First-principles data

formula	system	theory	remark	Ge···S separation of the attacked centre and the leaving atom [Å]	interatomic distance from the attacked Ge center to the Cl of the reacting molecule [Å]	internuclear distance r from the transferred H to the Cl of the attacking molecule [Å]	distance between the leaving S and the transferred H [Å]
GeS₂ glass	reaction Ge-S + HCl → Ge-Cl + H-S of one molecule with one Ge-S bond, initial state with the molecule next to one representative site: d(Ge–S) = 2.27 Å, ∠Ge–S–Ge = 82°, attacked Ge neighbors 4 S, leaving S neighbors 2 Ge	r²SCAN+rVV10	a learned potential made the glass	2.26	4.03	1.32	3.51